{"compound": "FeAl", "space_group": "Pm-3m", "system": "in tension along [111], other stresses relaxed", "method": "DFT-PBEsol", "remark": "not checked against measurements; in r2SCAN an instability sets in before the peak", "engineering tensile strain at peak stress [%]": 25}